Relaxed structures from a DFT study of Sb at the coincidence interface of Mo(001) with TiN(001)

They can include metastable forms and reference structures, such as a clean host or a free molecule. Learned potentials proposed many of the starting structures, and made any amorphous part.

A periodic cell (127 Mo and 1 Sb atoms), relaxed in r2SCAN:
128
Lattice="12.6031 0 0 0 12.6031 0 0 0 12.6031" pbc="T T T"
Sb 0 0.001 0
Mo 3.148 0 0.001
Mo 6.301 0.001 0
Mo -0.001 3.148 0
Mo 3.16 3.162 -0.001
Mo 6.3 3.151 0
Mo 9.44 3.163 0
Mo 0 6.302 0
Mo 3.15 6.302 0
Mo 6.301 6.302 0
Mo 9.452 6.302 0
Mo 3.162 9.441 -0.001
Mo 9.442 9.443 0
Mo 0.001 9.456 -0.001
Mo 6.302 9.453 -0.001
Mo 1.613 1.614 1.613
Mo 4.732 1.577 1.575
Mo 7.869 1.577 1.576
Mo 10.989 1.616 1.613
Mo 1.576 4.734 1.575
Mo 4.725 4.727 1.576
Mo 7.877 4.726 1.576
Mo 11.027 4.735 1.575
Mo 1.575 7.871 1.575
Mo 4.725 7.878 1.576
Mo 7.877 7.878 1.576
Mo 11.026 7.871 1.576
Mo 1.615 10.991 1.612
Mo 4.734 11.029 1.574
Mo 7.87 11.027 1.576
Mo 10.989 10.991 1.614
Mo 0 0.001 3.148
Mo 6.301 0.001 3.15
Mo 0 6.303 3.15
Mo 3.15 6.303 3.149
Mo 9.454 6.303 3.15
Mo 6.301 9.454 3.149
Mo 3.161 0.001 3.162
Mo 9.441 0.001 3.161
Mo -0.001 3.163 3.161
Mo 3.152 3.154 3.152
Mo 6.3 3.151 3.15
Mo 9.449 3.155 3.154
Mo 6.301 6.303 3.155
Mo 0 9.443 3.161
Mo 3.153 9.451 3.152
Mo 9.449 9.451 3.153
Mo 1.575 1.577 4.733
Mo 4.725 1.577 4.725
Mo 7.877 1.577 4.725
Mo 11.027 1.577 4.733
Mo 1.576 4.727 4.725
Mo 4.728 4.73 4.728
Mo 7.873 4.73 4.728
Mo 11.026 4.727 4.725
Mo 1.577 7.878 4.725
Mo 4.728 7.875 4.728
Mo 7.875 7.876 4.728
Mo 11.027 7.878 4.725
Mo 1.576 11.028 4.733
Mo 4.725 11.027 4.725
Mo 7.877 11.029 4.726
Mo 11.027 11.028 4.733
Mo 0 0.001 6.301
Mo 3.15 0 6.302
Mo 6.301 0.001 6.301
Mo 9.453 0.001 6.301
Mo -0.001 3.151 6.301
Mo 3.149 3.15 6.301
Mo 6.301 3.156 6.301
Mo 9.453 3.151 6.301
Mo 0 6.302 6.301
Mo 3.155 6.302 6.301
Mo 6.301 6.302 6.301
Mo 9.447 6.302 6.301
Mo 6.302 9.448 6.301
Mo 0 9.453 6.301
Mo 3.15 9.454 6.301
Mo 9.453 9.454 6.301
Mo 1.575 1.576 7.869
Mo 4.725 1.575 7.877
Mo 7.877 1.577 7.877
Mo 11.027 1.577 7.869
Mo 1.575 4.726 7.878
Mo 4.728 4.728 7.875
Mo 7.874 4.729 7.874
Mo 11.026 4.726 7.877
Mo 1.576 7.877 7.877
Mo 4.729 7.874 7.874
Mo 7.875 7.874 7.874
Mo 11.027 7.878 7.877
Mo 1.576 11.027 7.87
Mo 4.725 11.027 7.877
Mo 7.878 11.027 7.877
Mo 11.027 11.027 7.87
Mo 3.162 0 9.441
Mo 9.441 0 9.44
Mo -0.001 3.162 9.442
Mo 3.153 3.153 9.449
Mo 9.45 3.153 9.45
Mo 6.301 6.302 9.448
Mo 0 9.441 9.441
Mo 3.154 9.449 9.449
Mo 9.45 9.45 9.45
Mo 0 0 9.454
Mo 6.302 0 9.453
Mo 6.301 3.15 9.454
Mo -0.001 6.302 9.453
Mo 3.149 6.301 9.453
Mo 9.453 6.301 9.453
Mo 6.302 9.453 9.452
Mo 1.613 1.613 10.988
Mo 4.733 1.577 11.027
Mo 7.869 1.575 11.028
Mo 10.988 1.613 10.99
Mo 1.576 4.733 11.026
Mo 4.725 4.726 11.027
Mo 7.877 4.726 11.026
Mo 11.027 4.734 11.027
Mo 1.575 7.87 11.027
Mo 4.726 7.878 11.027
Mo 7.877 7.877 11.026
Mo 11.027 7.87 11.028
Mo 1.613 10.988 10.989
Mo 4.734 11.027 11.026
Mo 7.87 11.027 11.027
Mo 10.99 10.99 10.989
Mo 9.454 0.001 12.602

A periodic cell (128 Mo and 1 Sb atoms), relaxed in r2SCAN:
129
Lattice="12.6031 0 0 0 12.6031 0 0 0 12.6031" pbc="T T T"
Mo 4.182 11.572 -0.001
Mo 4.712 1.565 1.592
Mo 7.881 1.6 1.583
Mo 10.983 1.612 1.585
Mo 4.715 4.732 1.578
Mo 7.856 4.731 1.57
Mo 1.542 4.773 1.584
Mo 10.997 4.759 1.572
Mo 4.739 7.844 1.593
Mo 1.552 7.874 1.584
Mo 7.886 7.87 1.562
Mo 11.026 7.899 1.57
Mo 1.591 11.044 1.592
Mo 7.911 11.017 1.591
Mo 11.024 11.042 1.579
Mo 1.376 1.779 1.904
Mo 4.926 10.827 2.011
Mo 6.278 3.149 3.144
Mo 6.297 6.276 3.149
Mo 9.445 6.311 3.145
Mo 0.002 9.478 3.145
Mo 3.149 0.005 3.19
Mo 6.361 0.039 3.207
Mo 9.457 0.011 3.151
Mo 12.559 0.001 3.187
Mo 3.152 3.198 3.186
Mo 9.42 3.168 3.151
Mo 12.515 3.241 3.222
Mo 3.142 6.299 3.152
Mo 12.586 6.336 3.151
Mo 6.409 9.347 3.237
Mo 3.112 9.395 3.208
Mo 9.479 9.46 3.151
Mo 4.714 1.582 4.735
Mo 7.868 1.593 4.726
Mo 11 1.593 4.738
Mo 4.719 4.727 4.722
Mo 7.864 4.729 4.724
Mo 1.56 4.756 4.737
Mo 10.998 4.758 4.73
Mo 1.56 7.887 4.727
Mo 4.725 7.859 4.743
Mo 7.901 7.856 4.736
Mo 11.027 7.891 4.723
Mo 1.57 11.041 4.735
Mo 7.895 11.031 4.744
Mo 11.028 11.037 4.723
Mo 1.555 1.598 4.771
Mo 4.724 11.03 4.797
Mo 3.139 0.011 6.297
Mo 6.309 0.012 6.296
Mo 9.446 0.009 6.297
Mo 12.587 0.013 6.298
Mo 3.139 3.167 6.298
Mo 6.287 3.156 6.297
Mo 9.425 3.161 6.298
Mo 12.575 3.179 6.298
Mo 3.142 6.308 6.297
Mo 6.298 6.288 6.298
Mo 9.449 6.306 6.298
Mo 12.595 6.329 6.298
Mo 3.138 9.445 6.298
Mo 6.315 9.439 6.296
Mo 9.468 9.456 6.297
Mo 12.597 9.468 6.298
Mo 1.554 1.597 7.822
Mo 4.725 11.03 7.799
Mo 7.895 11.03 7.85
Mo 4.712 1.582 7.859
Mo 7.869 1.591 7.867
Mo 11 1.591 7.856
Mo 4.718 4.728 7.872
Mo 7.863 4.728 7.872
Mo 1.561 4.755 7.857
Mo 10.997 4.756 7.867
Mo 1.559 7.886 7.867
Mo 4.723 7.859 7.85
Mo 7.9 7.855 7.859
Mo 11.027 7.891 7.87
Mo 1.57 11.041 7.86
Mo 11.027 11.036 7.872
Mo 3.148 0.001 9.404
Mo 6.358 0.039 9.386
Mo 9.455 0.01 9.443
Mo 12.556 0.002 9.408
Mo 6.276 3.149 9.449
Mo 3.15 3.195 9.409
Mo 9.418 3.168 9.445
Mo 12.512 3.241 9.372
Mo 3.141 6.298 9.443
Mo 6.296 6.276 9.445
Mo 9.444 6.311 9.449
Mo 12.586 6.336 9.445
Mo 6.405 9.348 9.355
Mo 3.111 9.395 9.389
Mo 9.478 9.459 9.445
Mo 0 9.478 9.451
Mo 4.925 10.827 10.587
Mo 1.368 1.779 10.69
Mo 4.71 1.563 11.001
Mo 7.88 1.6 11.01
Mo 10.981 1.611 11.01
Mo 4.714 4.731 11.016
Mo 7.856 4.729 11.026
Mo 1.54 4.773 11.01
Mo 10.996 4.759 11.025
Mo 4.735 7.843 11.001
Mo 1.55 7.874 11.011
Mo 7.884 7.87 11.033
Mo 11.024 7.898 11.024
Mo 1.589 11.043 11.002
Mo 7.91 11.018 11.001
Mo 11.023 11.041 11.017
Mo 6.445 0.035 12.596
Mo 9.458 0.007 12.599
Mo 12.473 0.034 12.6
Sb 2.5 0.654 12.596
Mo 6.273 3.146 12.597
Mo 9.424 3.164 12.6
Mo 12.547 3.21 12.599
Mo 3.118 3.282 12.6
Mo 3.145 6.298 12.599
Mo 6.293 6.296 12.598
Mo 9.441 6.313 12.599
Mo 12.591 6.332 12.599
Mo 3.12 9.309 12.599
Mo 6.309 9.446 12.599
Mo 0.008 9.481 12.6
Mo 9.458 9.461 12.599

A periodic cell (73 Mo, 36 N, 1 Sb and 36 Ti atoms), relaxed in r2SCAN with the first 26 atoms held:
146
Lattice="6.3013 6.3013 0 -6.3013 6.3013 0 -0.3913 -0.3913 23.6406" pbc="T T T"
Ti 0.128 2.231 19.224
N -2.032 6.373 19.151
Ti 2.118 4.221 19.257
N -4.114 4.291 19.339
Ti 0.077 6.375 19.267
Ti -2.03 8.482 19.267
Ti 2.101 8.51 19.252
Ti 0.106 10.506 19.252
Ti -2.035 4.213 19.351
N 0.045 4.298 19.352
N 4.235 4.281 19.358
N 2.178 6.338 19.358
Ti -4.191 6.37 19.351
Ti 4.269 6.372 19.354
N 0.043 8.448 19.354
N -4.107 8.45 19.352
N 0.029 0.049 19.465
N -2.054 2.132 19.465
Mo -3.588 4.816 21.495
Mo -0.289 4.812 21.5
Mo 2.977 5.08 21.509
Mo -3.592 8.115 21.5
Mo -0.277 8.128 21.508
Mo -0.518 1.585 21.584
Mo 3.044 7.966 21.555
Mo -0.438 11.449 21.555
Mo 0.067 2.17 0.985
Mo -3.09 5.316 0.971
Mo 0.053 5.319 0.964
Mo 3.192 5.296 0.971
Mo -3.085 8.458 0.965
Mo 0.046 8.452 0.972
Mo 3.189 8.468 0.986
Mo 0.063 11.595 0.986
Mo -1.523 3.743 2.517
Mo 1.631 3.734 2.508
Mo -4.664 6.882 2.517
Mo -1.521 6.885 2.49
Mo 1.623 6.881 2.509
Mo -1.524 10.028 2.509
Mo 1.628 10.033 2.516
Mo 4.778 6.882 2.563
Mo 0.054 2.16 4.11
Mo -3.097 5.309 4.123
Mo 0.053 5.319 4.113
Mo 3.202 5.306 4.123
Mo -3.089 8.459 4.115
Mo 0.052 8.458 4.146
Mo 3.194 8.46 4.122
Mo 0.054 11.6 4.121
Mo -1.527 3.737 5.657
Mo 1.634 3.739 5.654
Mo -4.67 6.879 5.656
Mo -1.522 6.885 5.667
Mo 1.628 6.885 5.671
Mo 4.773 6.878 5.671
Mo -1.521 10.034 5.671
Mo 1.626 10.033 5.673
Mo 0.054 2.159 7.189
Mo -3.096 5.31 7.258
Mo 0.053 5.331 7.257
Mo 3.203 5.307 7.253
Mo -3.076 8.46 7.258
Mo 0.052 8.458 7.285
Mo 3.183 8.459 7.256
Mo 0.053 11.589 7.257
Mo -1.414 3.628 8.731
Mo 1.524 3.629 8.732
Mo -4.779 6.99 8.731
Mo 4.884 6.991 8.736
Mo -1.626 6.779 8.818
Mo 1.733 6.776 8.819
Mo -1.63 10.141 8.821
Mo 1.737 10.14 8.816
Sb 0.056 8.462 10.214
Mo 0.056 2.158 10.568
Mo 0.058 5.576 10.565
Mo -2.832 8.46 10.566
Mo 2.941 8.459 10.565
Mo 0.055 11.345 10.563
Mo -2.181 4.39 11.012
Mo 2.287 4.391 11.014
Mo -4.018 6.225 11.014
Mo 4.127 6.227 11.02
N 0.056 6.346 12.811
N -2.06 8.46 12.809
N 2.171 8.458 12.826
N 0.054 10.576 12.83
N 0.053 2.157 12.895
Ti 0.054 0.105 12.974
Ti -1.997 2.158 12.973
Ti 2.106 2.162 12.979
Ti -4.206 4.198 13.007
Ti 0.057 4.21 12.977
N -2.046 4.26 13.03
N 2.157 4.261 13.039
N -4.146 6.359 13.031
Ti -1.985 6.419 12.994
Ti 2.098 6.418 13.004
N 4.256 6.36 13.044
Ti 0.055 8.459 13.018
Ti -1.987 10.503 13.004
N -2.047 6.358 15.047
Ti -2.044 8.465 15.05
N 0.056 0.055 15.091
N -2.049 2.159 15.09
Ti 0.054 2.158 15.129
N -4.142 4.262 15.076
Ti -2.045 4.256 15.052
N 0.055 4.263 15.077
Ti 2.157 4.261 15.071
N 4.257 4.263 15.077
Ti -4.149 6.359 15.052
Ti 0.06 6.359 15.051
N 2.16 6.361 15.077
Ti 4.259 6.361 15.072
N -4.141 8.459 15.077
N 0.058 8.462 15.062
Ti 2.158 8.461 15.074
Ti 0.055 10.563 15.075
Ti 0.044 8.449 17.144
N 0.057 2.161 17.191
N -2.044 4.248 17.21
Ti -4.123 4.282 17.193
Ti 0.038 4.279 17.201
N 2.158 4.262 17.188
Ti 4.256 4.292 17.213
N -4.157 6.361 17.21
Ti -2.054 6.351 17.192
N 0.065 6.36 17.186
Ti 2.188 6.36 17.212
N 4.263 6.366 17.23
Ti -4.126 8.443 17.202
N -2.044 8.47 17.185
N 2.161 8.463 17.188
N 0.058 10.566 17.189
Ti 0.039 0.061 17.253
Ti -2.043 2.142 17.254
Mo -1.913 6.493 22.935
Mo 1.24 3.344 22.984
Mo -1.91 3.367 23.022
Mo -5.039 6.495 23.021
Mo 1.22 6.497 22.979
Mo -1.907 9.626 22.98
Mo 1.231 9.634 22.99
Mo 4.382 6.487 23.17

A periodic cell (73 Mo, 36 N, 1 Sb and 36 Ti atoms), relaxed in r2SCAN with the first 26 atoms held:
146
Lattice="6.3013 6.3013 0 -6.3013 6.3013 0 -0.3913 -0.3913 23.6406" pbc="T T T"
Ti 0.128 2.231 19.224
N -2.032 6.373 19.151
Ti 2.118 4.221 19.257
N -4.114 4.291 19.339
Ti 0.077 6.375 19.267
Ti -2.03 8.482 19.267
Ti 2.101 8.51 19.252
Ti 0.106 10.506 19.252
Ti -2.035 4.213 19.351
N 0.045 4.298 19.352
N 4.235 4.281 19.358
N 2.178 6.338 19.358
Ti -4.191 6.37 19.351
Ti 4.269 6.372 19.354
N 0.043 8.448 19.354
N -4.107 8.45 19.352
N 0.029 0.049 19.465
N -2.054 2.132 19.465
Mo -3.588 4.816 21.495
Mo -0.289 4.812 21.5
Mo 2.977 5.08 21.509
Mo -3.592 8.115 21.5
Mo -0.277 8.128 21.508
Mo -0.518 1.585 21.584
Mo 3.044 7.966 21.555
Mo -0.438 11.449 21.555
Mo 0.09 2.171 0.974
Mo -3.065 5.319 0.962
Mo 0.075 5.322 0.96
Mo 3.215 5.294 0.965
Mo -3.059 8.458 0.96
Mo 0.069 8.452 0.96
Mo 3.21 8.47 0.983
Mo 0.085 11.595 0.981
Mo -1.49 3.744 2.503
Mo 1.663 3.735 2.499
Mo -4.633 6.885 2.507
Mo -1.489 6.887 2.492
Mo 1.654 6.884 2.503
Mo -1.491 10.029 2.509
Mo 1.66 10.035 2.513
Mo 4.811 6.883 2.55
Mo 0.094 2.161 4.086
Mo -3.057 5.312 4.103
Mo 0.093 5.318 4.107
Mo 3.242 5.306 4.103
Mo -3.049 8.46 4.106
Mo 0.094 8.459 4.113
Mo 3.237 8.462 4.119
Mo 0.094 11.603 4.115
Mo -1.479 3.747 5.625
Mo 1.686 3.738 5.636
Mo -4.617 6.882 5.639
Mo 4.82 6.872 5.642
Mo -1.477 6.887 5.671
Mo 1.682 6.885 5.657
Mo -1.478 10.037 5.674
Mo 1.679 10.035 5.661
Mo 0.12 2.162 7.151
Mo -3.043 5.33 7.239
Mo 0.105 5.349 7.247
Mo 3.255 5.29 7.236
Mo 0.105 8.459 7.229
Mo 3.249 8.46 7.225
Mo 0.106 11.574 7.247
Mo -2.997 8.461 7.259
Mo 1.568 3.611 8.726
Mo -1.31 3.673 8.676
Mo 4.994 6.947 8.681
Mo -4.733 7.014 8.726
Mo 1.782 6.72 8.779
Mo 1.785 10.206 8.783
Mo -1.531 6.837 8.872
Mo -1.534 10.087 8.873
Mo 0.222 8.463 9.981
Sb 3.221 8.46 10.29
Mo 0.189 2.16 10.53
Mo 0.068 5.751 10.714
Mo -2.648 8.466 10.652
Mo 0.062 11.18 10.707
Mo 2.283 4.374 11.013
Mo -2.119 4.521 11.002
Mo 4.181 6.099 11.011
Mo -4.02 6.246 11.01
Ti 0.031 8.464 12.642
N -2.066 8.463 12.838
Ti -2.067 2.161 12.941
N 0.034 2.158 12.887
N 0.052 6.349 12.857
N 0.05 10.577 12.87
Ti 0.042 0.128 12.992
Ti 2.095 2.163 12.99
Ti -4.202 4.183 13.029
Ti 0.045 4.192 12.994
N -2.063 4.263 13.024
N 2.149 4.258 13.043
N -4.153 6.366 13.034
Ti -1.998 6.417 13.016
Ti 2.103 6.44 13.029
N 4.239 6.361 13.036
N 2.107 8.46 13.042
Ti -1.999 10.511 13.027
Ti -2.054 4.246 15.05
N 0.046 0.053 15.093
N -2.061 2.161 15.087
Ti 0.043 2.162 15.122
N 2.156 2.159 15.083
N -4.154 4.266 15.083
N 0.044 4.272 15.08
Ti 2.143 4.252 15.075
N 4.249 4.272 15.086
Ti -4.16 6.369 15.058
N -2.056 6.354 15.056
Ti 0.05 6.385 15.051
N 2.149 6.361 15.084
Ti 4.25 6.375 15.069
Ti -2.032 8.466 15.062
N 0.039 8.464 15.054
Ti 2.114 8.464 15.129
Ti 0.048 10.541 15.076
Ti 0.033 0.061 17.247
N 0.05 2.161 17.193
N -2.05 4.249 17.208
Ti -4.132 4.283 17.195
Ti 0.031 4.279 17.199
N 2.152 4.262 17.191
Ti 4.255 4.289 17.205
N -4.161 6.361 17.214
Ti -2.055 6.356 17.189
N 0.059 6.363 17.187
Ti 2.179 6.363 17.212
N 4.257 6.368 17.227
Ti -4.13 8.442 17.201
N -2.048 8.471 17.187
Ti 0.034 8.451 17.211
N 2.153 8.463 17.212
N 0.052 10.565 17.19
Ti -2.046 2.144 17.265
Mo -1.902 6.493 22.937
Mo 1.253 3.346 22.98
Mo -1.899 3.369 23.015
Mo -5.028 6.496 23.017
Mo 1.229 6.498 22.978
Mo -1.896 9.628 22.98
Mo 1.243 9.636 22.989
Mo 4.391 6.487 23.164

A periodic cell (73 Mo, 36 N, 1 Sb and 36 Ti atoms), relaxed in r2SCAN with the first 26 atoms held:
146
Lattice="6.3013 6.3013 0 -6.3013 6.3013 0 -0.3913 -0.3913 23.6406" pbc="T T T"
Ti 0.128 2.231 19.224
N -2.032 6.373 19.151
Ti 2.118 4.221 19.257
N -4.114 4.291 19.339
Ti 0.077 6.375 19.267
Ti -2.03 8.482 19.267
Ti 2.101 8.51 19.252
Ti 0.106 10.506 19.252
Ti -2.035 4.213 19.351
N 0.045 4.298 19.352
N 4.235 4.281 19.358
N 2.178 6.338 19.358
Ti -4.191 6.37 19.351
Ti 4.269 6.372 19.354
N 0.043 8.448 19.354
N -4.107 8.45 19.352
N 0.029 0.049 19.465
N -2.054 2.132 19.465
Mo -3.588 4.816 21.495
Mo -0.289 4.812 21.5
Mo 2.977 5.08 21.509
Mo -3.592 8.115 21.5
Mo -0.277 8.128 21.508
Mo -0.518 1.585 21.584
Mo 3.044 7.966 21.555
Mo -0.438 11.449 21.555
Mo 0.068 2.148 0.976
Mo -3.089 5.295 0.962
Mo 0.054 5.301 0.96
Mo 3.195 5.273 0.963
Mo -3.081 8.436 0.959
Mo 0.047 8.43 0.958
Mo 3.188 8.446 0.981
Mo 0.064 11.572 0.98
Mo -1.522 3.711 2.502
Mo 1.633 3.703 2.494
Mo -4.664 6.851 2.506
Mo -1.519 6.855 2.487
Mo 1.624 6.852 2.502
Mo -1.522 9.997 2.508
Mo 1.628 10.003 2.516
Mo 4.78 6.851 2.554
Mo 0.056 2.122 4.086
Mo -3.097 5.27 4.102
Mo 0.054 5.275 4.111
Mo 3.205 5.267 4.103
Mo -3.089 8.42 4.106
Mo 0.053 8.416 4.112
Mo 3.197 8.42 4.115
Mo 0.055 11.561 4.114
Mo -1.532 3.691 5.624
Mo 1.642 3.692 5.622
Mo -4.67 6.827 5.638
Mo -1.522 6.834 5.655
Mo 1.63 6.832 5.656
Mo 4.775 6.826 5.653
Mo -1.519 9.992 5.674
Mo 1.628 9.989 5.676
Mo 0.055 2.093 7.151
Mo -3.112 5.258 7.239
Mo 0.055 5.265 7.227
Mo 3.223 5.256 7.237
Mo -3.058 8.408 7.247
Mo 0.053 8.404 7.227
Mo 3.167 8.408 7.246
Mo 0.055 11.511 7.259
Mo -1.459 3.524 8.675
Mo 1.571 3.525 8.675
Mo -4.796 6.947 8.725
Mo 4.908 6.948 8.73
Mo -1.681 6.738 8.784
Mo 1.793 6.735 8.78
Mo -1.571 10.048 8.87
Mo 1.681 10.048 8.867
Mo 0.058 8.306 9.983
Sb 0.057 5.29 10.287
Mo 0.053 2.02 10.527
Mo -2.672 8.458 10.697
Mo 2.77 8.455 10.712
Mo 0.058 11.155 10.659
Mo -2.31 4.334 11.002
Mo 2.427 4.342 11.002
Mo -4.037 6.231 11.011
Mo 4.15 6.239 11.02
Ti 0.061 8.494 12.64
N 0.056 2.179 12.885
Ti 0.062 4.282 12.944
N -2.055 8.468 12.854
N 2.172 8.468 12.871
N 0.057 10.585 12.856
Ti 0.057 0.124 12.988
Ti -1.975 2.175 12.991
Ti 2.09 2.178 12.992
Ti -4.198 4.216 13.03
N -2.044 4.282 13.023
N 2.161 4.282 13.03
N -4.148 6.371 13.033
Ti -1.961 6.422 13.017
N 0.06 6.419 13.026
Ti 2.083 6.42 13.029
N 4.265 6.372 13.047
Ti -1.99 10.519 13.026
Ti -2.029 4.269 15.049
N 0.058 0.064 15.097
N -2.05 2.173 15.092
Ti 0.058 2.178 15.123
N 2.169 2.171 15.078
N -4.134 4.275 15.085
N 0.057 4.28 15.073
Ti 2.146 4.27 15.067
N 4.254 4.275 15.085
Ti -4.154 6.374 15.058
N -2.046 6.373 15.054
Ti 0.063 6.405 15.108
N 2.164 6.375 15.084
Ti 4.269 6.377 15.077
Ti -2.018 8.475 15.052
N 0.06 8.483 15.054
Ti 2.135 8.475 15.076
Ti 0.058 10.552 15.087
Ti -2.044 2.15 17.247
N 0.056 2.166 17.192
Ti -4.124 4.285 17.188
N -2.043 4.255 17.208
Ti 0.039 4.282 17.215
N 2.158 4.268 17.185
Ti 4.259 4.294 17.204
N -4.155 6.367 17.213
Ti -2.051 6.36 17.195
N 0.065 6.372 17.209
Ti 2.187 6.369 17.212
N 4.264 6.373 17.233
Ti -4.126 8.451 17.199
N -2.041 8.477 17.188
Ti 0.046 8.461 17.212
N 2.162 8.47 17.19
N 0.059 10.572 17.19
Ti 0.041 0.064 17.25
Mo -1.912 6.481 22.935
Mo 1.24 3.334 22.977
Mo -1.909 3.359 23.016
Mo -5.038 6.486 23.017
Mo 1.221 6.487 22.976
Mo -1.908 9.616 22.979
Mo 1.232 9.625 22.988
Mo 4.382 6.476 23.166

A periodic cell (73 Mo, 36 N, 1 Sb and 36 Ti atoms), relaxed in r2SCAN with the first 26 atoms held:
146
Lattice="6.3013 6.3013 0 -6.3013 6.3013 0 -0.3913 -0.3913 23.6406" pbc="T T T"
Ti 0.128 2.231 19.224
N -2.032 6.373 19.151
Ti 2.118 4.221 19.257
N -4.114 4.291 19.339
Ti 0.077 6.375 19.267
Ti -2.03 8.482 19.267
Ti 2.101 8.51 19.252
Ti 0.106 10.506 19.252
Ti -2.035 4.213 19.351
N 0.045 4.298 19.352
N 4.235 4.281 19.358
N 2.178 6.338 19.358
Ti -4.191 6.37 19.351
Ti 4.269 6.372 19.354
N 0.043 8.448 19.354
N -4.107 8.45 19.352
N 0.029 0.049 19.465
N -2.054 2.132 19.465
Mo -3.588 4.816 21.495
Mo -0.289 4.812 21.5
Mo 2.977 5.08 21.509
Mo -3.592 8.115 21.5
Mo -0.277 8.128 21.508
Mo -0.518 1.585 21.584
Mo 3.044 7.966 21.555
Mo -0.438 11.449 21.555
Mo 0.069 2.172 0.979
Mo -3.087 5.319 0.964
Mo 0.055 5.324 0.959
Mo 3.194 5.298 0.967
Mo -3.079 8.46 0.96
Mo 0.049 8.454 0.959
Mo 3.191 8.47 0.982
Mo 0.066 11.596 0.982
Mo -1.519 3.745 2.502
Mo 1.635 3.739 2.493
Mo -4.661 6.886 2.502
Mo -1.516 6.889 2.486
Mo 1.625 6.887 2.504
Mo 4.782 6.885 2.549
Mo -1.518 10.03 2.504
Mo 1.631 10.036 2.513
Mo 0.058 2.163 4.098
Mo -3.092 5.313 4.111
Mo 0.057 5.32 4.103
Mo 3.207 5.31 4.112
Mo -3.086 8.463 4.104
Mo 0.056 8.462 4.111
Mo 3.2 8.464 4.112
Mo 0.058 11.605 4.112
Mo -1.523 3.742 5.628
Mo 1.641 3.745 5.622
Mo -4.664 6.882 5.627
Mo 4.775 6.88 5.644
Mo -1.517 6.888 5.668
Mo 1.635 6.888 5.67
Mo -1.516 10.04 5.671
Mo 1.632 10.038 5.674
Mo 0.061 2.164 7.155
Mo -3.09 5.314 7.238
Mo 3.211 5.313 7.237
Mo 0.06 5.358 7.248
Mo -3.047 8.464 7.247
Mo 0.057 8.462 7.236
Mo 3.166 8.464 7.25
Mo 0.059 11.572 7.25
Mo -1.463 3.689 8.649
Mo 1.591 3.692 8.642
Mo -4.716 6.94 8.648
Mo 4.839 6.943 8.659
Mo -1.593 6.812 8.845
Mo 1.711 6.811 8.837
Mo -1.594 10.116 8.839
Mo 1.714 10.117 8.84
Mo 0.06 8.465 10.047
Sb 0.074 2.176 10.403
Mo 0.064 5.759 10.647
Mo -2.656 8.468 10.641
Mo 2.758 8.459 10.651
Mo 0.056 11.161 10.653
Mo -2.188 4.398 10.981
Mo 2.297 4.403 10.985
Mo -4.01 6.216 10.982
Mo 4.119 6.219 10.99
Ti 0.059 8.463 12.613
N 0.058 6.346 12.844
N -2.06 8.462 12.841
N 2.173 8.459 12.861
N 0.055 10.577 12.862
Ti 0.056 0.125 13.006
Ti -1.979 2.16 13.006
Ti 2.088 2.162 13.007
Ti -4.201 4.202 13.015
Ti 0.058 4.192 13.007
N -2.049 4.266 13.016
N 2.163 4.266 13.027
N -4.14 6.356 13.016
Ti -1.986 6.419 13
Ti 2.103 6.417 13.016
N 4.253 6.356 13.029
Ti -1.988 10.506 13.014
N 0.051 2.154 13.083
Ti -2.039 4.253 15.046
Ti -4.152 6.365 15.046
N -2.047 6.359 15.044
Ti 0.059 6.388 15.047
Ti -2.017 8.465 15.046
N 0.058 8.463 15.033
N -2.058 2.16 15.107
N -4.14 4.265 15.075
N 0.055 4.276 15.093
Ti 2.151 4.254 15.065
N 4.257 4.265 15.076
N -6.245 6.347 15.108
N 2.162 6.361 15.076
Ti 4.266 6.367 15.065
N -4.129 8.46 15.093
Ti 2.131 8.464 15.073
Ti 0.057 10.536 15.072
Ti 0.057 2.161 15.178
N 0.055 2.16 17.221
Ti -4.127 4.278 17.185
N -2.046 4.25 17.212
Ti 0.038 4.288 17.205
N 2.159 4.263 17.19
Ti 4.26 4.287 17.204
N -4.155 6.36 17.212
Ti -2.051 6.355 17.188
N 0.065 6.366 17.183
Ti 2.182 6.364 17.203
N 4.261 6.366 17.231
Ti -4.118 8.442 17.205
Ti 0.045 8.45 17.206
N -2.039 8.47 17.183
N 2.157 8.463 17.186
N 0.059 10.562 17.186
Ti 0.041 0.052 17.255
Ti -2.052 2.144 17.255
Mo -1.912 6.494 22.935
Mo 1.242 3.346 22.977
Mo -1.909 3.369 23.015
Mo -5.037 6.498 23.015
Mo 1.222 6.499 22.977
Mo -1.906 9.629 22.977
Mo 1.233 9.638 22.988
Mo 4.384 6.488 23.163
